Computed values

We ran HISS on Rh2MoW (No. 47) and found that its θ_D from elastic constants is 493.3 K.
We ran DFT-PBEsol on FeCs2GeTe4 (No. 121) and found that its θ_D from elastic constants is 130.7 K.